According to TM, TiPt2Al (Fm-3m) has a calculated electronic band gap of 0.00 eV.